First-principles data

According to HSE06 on r²SCAN geometries, an In atom (bonded to 5 O; to 6 O without the defect; 2.11 Å from the defect) at an O vacancy (charge 0; the missing O was bonded to 2 In and 2 Ga; nearest metals In at 1.7 Å, Ga at 1.7 Å, In at 2.1 Å, Ga at 2.9 Å and Ga at 3.6 Å) in amorphous In-Ga oxide (In:Ga = 2:1) (remark: such values missed their lab check, which had only other elements; a learned potential made the glass; includes a lasting rearrangement of the glass) has a ¹¹⁵In nuclear quadrupole coupling constant (C_Q) of 264 MHz.

According to HSE06 on r²SCAN geometries, an In atom (bonded to 5 O; to 6 O without the defect; 2.98 Å from the defect) at interstitial H (charge -1; as a hydroxyl; nearest metals In at 2.6 Å, In at 3.0 Å, In at 3.0 Å, In at 3.3 Å and In at 3.3 Å) in In-Zn-O in the amorphous phase (In:Zn at. ratio 5:1) (remark: such values missed their lab check, which had only other elements; a learned potential made the glass; the structure isn't a minimum in HSE06; it may ionize in a larger cell; metals trap two of the electrons, and in HSE06 such forms are almost never as stable as charge +1; includes a lasting rearrangement of the glass) has a ¹¹⁵In nuclear quadrupole coupling constant (C_Q) of -328 MHz.

According to DFT-r2SCAN, an In atom (bonded to 5 O; 3.62 Å from the defect) at an O vacancy holding two H (charge 0; as two H on metals; the missing O was bonded to 2 Ga and 1 Zn; nearest metals Ga at 1.6 Å, Ga at 2.1 Å, Zn at 2.1 Å, Ga at 3.2 Å and In at 3.5 Å) in amorphous mixed oxide of indium, gallium and zinc in the atomic proportions 10:1:1 (remark: such values missed their lab check, which had only other elements; a learned potential made the glass; includes a lasting rearrangement of the glass) has a ¹¹⁵In nuclear quadrupole coupling constant (C_Q) of -268 MHz and an electric field gradient asymmetry parameter of 0.48.

At the LAK on r²SCAN geometries level, an In atom (bonded to 6 O; 2.64 Å from the defect) at interstitial H (charge +1; as a hydroxyl; nearest metals Zn at 2.4 Å, In at 2.5 Å, In at 2.6 Å, In at 2.7 Å and Zn at 2.8 Å) in In-Zn-O in the amorphous phase (In:Zn at. ratio 2:1) (remark: such values missed their lab check, which had only other elements; a learned potential made the glass) shows a ¹¹⁵In nuclear quadrupole coupling constant (C_Q) of -283 MHz.

At the DFT-r2SCAN level, an In atom (bonded to 5 O and 1 H; to 6 O without the defect; 2.19 Å from the defect) at an O vacancy holding one H (charge +1; as H on metal; the missing O was bonded to 3 In; nearest metals In at 2.1 Å, In at 2.3 Å, In at 2.5 Å, In at 3.1 Å and In at 3.2 Å) in amorphous mixed oxide of indium, gallium and zinc in the atomic proportions 4:1:1 (remark: such values missed their lab check, which had only other elements; a learned potential made the glass) shows a ¹¹⁵In nuclear quadrupole coupling constant (C_Q) of -392 MHz and an electric field gradient asymmetry parameter of 0.35.

At the DFT-r2SCAN level, an In atom (bonded to 6 O; 2.74 Å from the defect) at an O vacancy holding two H (charge +2; as one H on metal and a hydroxyl; the missing O was bonded to 3 In and 1 Ga; nearest metals In at 2.1 Å, In at 2.2 Å, Ga at 2.4 Å, In at 2.4 Å and Ga at 3.7 Å) in amorphous mixed oxide of indium, gallium and zinc in the atomic proportions 3:2:1 (remark: such values missed their lab check, which had only other elements; a learned potential made the glass) shows a ¹¹⁵In nuclear quadrupole coupling constant (C_Q) of 170 MHz and an electric field gradient asymmetry parameter of 0.85.

According to DFT-r2SCAN, an In atom (bonded to 6 O at 2.14 to 2.45 Å) in amorphous In-Zn oxide (In:Zn = 1:1) (defect-free, quenched sample 7) (remark: such values missed their lab check, which had only other elements; a learned potential made the glass) has a ¹¹⁵In nuclear quadrupole coupling constant (C_Q) of 152 MHz and an electric field gradient asymmetry parameter of 0.67.

At the HSE06 on r²SCAN geometries level, an In atom (bonded to 6 O at 2.11 to 2.59 Å) in amorphous In2O3 (defect-free, quenched sample 5) (remark: such values missed their lab check, which had only other elements; a learned potential made the glass) shows a ¹¹⁵In nuclear quadrupole coupling constant (C_Q) of -223 MHz.

According to HSE06 on r²SCAN geometries, an In atom (bonded to 6 O; 3.98 Å from the defect) at an O vacancy (charge +2; the missing O was bonded to 3 In and 1 Ga; nearest metals In at 2.2 Å, In at 2.3 Å, In at 2.5 Å, Ga at 2.6 Å and Ga at 3.1 Å) in amorphous mixed oxide of indium, gallium and zinc in the atomic proportions 2:1:3 (remark: such values missed their lab check, which had only other elements; a learned potential made the glass) has a ¹¹⁵In nuclear quadrupole coupling constant (C_Q) of 206 MHz.

At the DFT-r2SCAN level, an In atom (bonded to 5 O; to 6 O without the defect; 3.01 Å from the defect) at interstitial H (charge -1; as a hydroxyl; nearest metals Ga at 2.3 Å, Ga at 2.4 Å, In at 2.7 Å, In at 2.8 Å and In at 3.0 Å) in amorphous In-Ga-Zn oxide (In:Ga:Zn = 2:3:1) (remark: such values missed their lab check, which had only other elements; a learned potential made the glass; metals trap two of the electrons, and in HSE06 such forms are almost never as stable as charge +1; includes a lasting rearrangement of the glass) shows a ¹¹⁵In nuclear quadrupole coupling constant (C_Q) of 334 MHz and an electric field gradient asymmetry parameter of 0.46.

At the LAK on r²SCAN geometries level, an In atom (bonded to 6 O; 2.99 Å from the defect) at interstitial H (charge +1; as a hydroxyl; nearest metals In at 2.6 Å, Ga at 2.7 Å, In at 2.7 Å, In at 2.9 Å and In at 3.0 Å) in amorphous In-Ga-Zn oxide (In:Ga:Zn = 3:1:1) (remark: such values missed their lab check, which had only other elements; a learned potential made the glass) shows a ¹¹⁵In nuclear quadrupole coupling constant (C_Q) of 126 MHz.

At the LAK on r²SCAN geometries level, an In atom (bonded to 5 O; to 6 O without the defect; 2.38 Å from the defect) at an O vacancy holding two H (charge +2; as one H on metal and a hydroxyl; the missing O was bonded to 3 In and 1 Ga; nearest metals Ga at 2.0 Å, In at 2.1 Å, In at 2.2 Å, In at 2.4 Å and In at 3.6 Å) in In-Ga-O in the amorphous phase (In:Ga at. ratio 3:1) (remark: such values missed their lab check, which had only other elements; a learned potential made the glass) shows a ¹¹⁵In nuclear quadrupole coupling constant (C_Q) of -102 MHz.

At the DFT-r2SCAN level, an In atom (bonded to 5 O at 2.08 to 2.25 Å) in In-Zn-O in the amorphous phase (In:Zn at. ratio 1:2) (defect-free, quenched sample 5) (remark: such values missed their lab check, which had only other elements; a learned potential made the glass) shows a ¹¹⁵In nuclear quadrupole coupling constant (C_Q) of 245 MHz and an electric field gradient asymmetry parameter of 0.77.

According to HSE06 on r²SCAN geometries, an In atom (bonded to 5 O at 2.10 to 2.22 Å) in amorphous mixed oxide of indium, gallium and zinc in the atomic proportions 5:1:6 (defect-free, quenched sample 7) (remark: such values missed their lab check, which had only other elements; a learned potential made the glass) has a ¹¹⁵In nuclear quadrupole coupling constant (C_Q) of 166 MHz.

According to LAK on r²SCAN geometries, an In atom (neighbours O at 2.06, 2.07 and 2.10 Å; H at 1.72 Å; nearest metal Ga at 2.89 Å; 1.72 Å from the defect) at interstitial H (charge -1; as H on metal; nearest metals In at 1.7 Å, In at 2.3 Å, Ga at 3.0 Å, In at 3.1 Å and Ga at 3.1 Å) in In-Ga-O in the amorphous phase (In:Ga at. ratio 1:2) (remark: such values missed their lab check, which had only other elements; a learned potential made the glass; usually not the lowest form at this charge) has a ¹¹⁵In nuclear quadrupole coupling constant (C_Q) of 390 MHz and an electric field gradient asymmetry parameter of 0.66.

According to HSE06 on r²SCAN geometries, an In atom (bonded to 7 O; 2.88 Å from the defect) at interstitial H (charge +1; as a hydroxyl; nearest metals Zn at 2.5 Å, In at 2.5 Å, Ga at 2.7 Å, In at 2.7 Å and In at 2.9 Å) in amorphous mixed oxide of indium, gallium and zinc in the atomic proportions 2:1:1 (remark: such values missed their lab check, which had only other elements; a learned potential made the glass; includes a lasting rearrangement of the glass) has a ¹¹⁵In nuclear quadrupole coupling constant (C_Q) of -176 MHz.